First-principles data

formula & space group & case & theory & remark & H$_{2}$ dissociated-state energy with the fragments next to each other (r2SCAN meta-GGA) [eV] \\
\hline
monoclinic Zr$_{4}$Al$_{2}$S & C2/m & (31-1) surface & r²SCAN & on (31−1), next to Zr & -2.18 \\